Computed values

Calculations on the (100) face of BaPd2InGe (P4/nmm) (9.0 Å thick) with HSEsol yield a work function of 3.34 eV.